Computed values

[HSE06 on r2SCAN geometries] amorphous indium gallium zinc oxide with an atomic ratio of In:Ga:Zn = 2:3:1, Ga atom (bonded to 4 O; 3.99 Å from the defect) at interstitial H (charge -1; as a hydroxyl; nearest metals Ga at 2.4 Å, Ga at 2.8 Å, Zn at 2.8 Å, In at 2.9 Å and In at 3.1 Å) (remark: such values missed their lab check; a learned potential made the glass; it may ionize in a larger cell; metals trap two of the electrons, and in HSE06 such forms are almost never as stable as charge +1; includes a lasting rearrangement of the glass): quadrupole coupling C_Q of ⁷¹Ga = -11.1 MHz
[PBEsol on r2SCAN+rVV10 geometries] perovskite BaZrO₃:Mg,W (1 Mg_Zr + 1 W_Zr per 8 f.u.), lowest-energy config. found, stress = 0, SG C2/m, pseudocubic a ≤ b ≤ c (remark: not checked against measurements; its symmetry isn't settled): mean Born effective charge of W along a = 8.23 e, mean Born effective charge of W along b = 8.23 e, mean Born effective charge of W along c = 6.54 e, mean Born effective charge of Mg along a = 2.51 e, mean Born effective charge of Mg along b = 2.51 e, mean Born effective charge of Mg along c = 2.73 e
[DD-PBE0 on HSE06 geometries] cubic Y₂O₃, F_O–Ca_Y, charge +1, spin 1/2, on the Y site with 6 O at a mean 2.28 Å, about C1 symmetry, nucleus: Y with 6 O at 2.22 to 2.31 Å, 2.31 Å from the atom with the most spin: net spin on the atom (in its Voronoi cell) = -0.011 electrons
[r2SCAN+rVV10] clean diamond(100) in the symmetric-dimer (2×1) structure, Hf atom (in C8H23HfN4; bonded to 4 N, and to C of the surface) of reacted Hf(NMe2)4 (split into C8H23HfN4 (on C) and H (on C)), surface coverage 0.99 nm⁻² (remark: other products may be lower): shortest bond length Hf-N = 2.03 Å, longest bond length Hf-N = 2.58 Å, bond length Hf-C (to the surface) = 2.32 Å, height above the adsorbate-free surface's top heavy atom = 2.4 Å
[ωB97X-D3(BJ)] transition state of the gas-phase ligand exchange SiH2F2 + SiH4 → SiH3F + SiH3F, on the singlet potential energy surface: magnitude of the imaginary frequency = 223 cm-1, Si-Si distance (additional bond between the two reactants) = 2.77 Å, Si-Si Mayer bond order (additional bond between the two reactants) = 0.22, total Hirshfeld charge on the first reactant's atoms = -0.09 e
[PW6B95-D3(BJ)//ωB97X-D3(BJ)] gas-phase proton-transfer reaction Mo(CH₂CHCH₂)₄ + HI → Mo(CH₂CHCH₂)₃I + CH₃CHCH₂ (remark: the same calculation in ωB97M-V missed its lab check on activation energies): transition-state enthalpy at 298 K (relative to the separated reactants, singlet path, step 1 of 2) = 48.6 kJ/mol
[rev-vdW-DF2] AlH(CH₃) adsorbed on Al-terminated RuAl(100) precovered with 2.5 ethylcyclopentadienyl (EtCp) per nm², 1.61 nm² surface supercell (remark: this method missed its lab check on clean surfaces; the layer rearranges into a higher form than its reference, and a lower one may exist; the search may have missed a lower arrangement of the layer; the clean surface's cell may differ in width): change in adsorption energy from the clean surface (positive if weaker) = 0.17 eV
[rev-vdW-DF2] C2* on Rh(100): net Bader charge on the adsorbate = -0.69 e, work function change on adsorption (one adsorbate per 1.16 nm²) = 0.13 eV, highest harmonic wavenumber of the adsorbate = 1426 cm-1
[rev-vdW-DF2//r2SCAN+rVV10] fluorinated w-ZnO(101̄0) (11.9 F/nm²), ligand transfer F* + TaCl5 → Cl* + TaFCl4, which hands Cl to a top Zn atom (originally bonded to 4 F and 1 O), surface unit cell of 1.34 nm² (remark: r2SCAN+rVV10 missed its lab check on barriers; a higher saddle may lie on the way; a lower path may exist; the surface is metastable, as it has a lower form): activation barrier (from the adsorbed state) = 0.20 eV, transition-state energy (relative to the separated reactants) = -1.17 eV, reverse barrier (from the adsorbed products) = 0.43 eV
[ωB97M-V//ωB97X-D3(BJ)] gaseous CoCl2(thf), name: dichloro(tetrahydrofuran)cobalt: Co 3d share of the orbital emptied by vertical ionization = 78 %, Cl 3p share of the orbital emptied by vertical ionization = 20 %, root-mean-square radius of the orbital emptied by vertical ionization = 1.3 Å
[r²SCAN] In diffusing along the Rh(111)/TiN(111) CSL interface (Ti termination), 16:13 heterointerface supercell, azimuthal angle 13.9°, misfit strain of -0.4% and -0.4% accommodated in TiN (remark: this method missed its lab check; an idealized interface; metastable, as the host can rebuild around the defect): migration barrier of the pair of substitutional In and a vacancy on Rh sites (along [-101]) = 1.92 eV, migration barrier of the pair of substitutional In and a vacancy on Rh sites (along [1-21]) = 1.92 eV
[HSE] amorphous Al₂O₃/amorphous InGa₃Zn₂O₈ heterostructure, Al atom (bonded to 4 O at 1.74 to 1.78 Å; 2.2 Å from the defect's centre; 0.1 Å into the amorphous InGa3Zn2O8 from the interface) at an O vacancy (charge 0; 0.2 Å into the amorphous InGa3Zn2O8 from the interface) in a stack (remark: one small model of the interface): intrinsic-atomic-orbital (IAO) charge of Al (ground state) = 1.28 e